Simulation summary

- VZnF6 in C2/m: r²SCAN+U average electron effective mass 27.00 m₀
- ZrAgKSe3 in P21/m: r²SCAN+rVV10 average electron effective mass 0.74 m₀
- Tl2MnSiS4 in C2/c: r²SCAN+rVV10 average electron effective mass 1.40 m₀
- CrNa2CsO4 in I-42m: r²SCAN+U average electron effective mass 5.00 m₀
- C16H14N2O5 in P-1: r²SCAN+rVV10 average electron effective mass 6.70 m₀
- ordered LiCd0.5Zn0.5F3 in R3: r2SCAN average electron effective mass 0.55 m₀
- LiEu2CN2I3 in Fd-3m: r2SCAN average electron effective mass 0.63 m₀
- CdSb2O6 in P-31m: r2SCAN average electron effective mass 0.27 m₀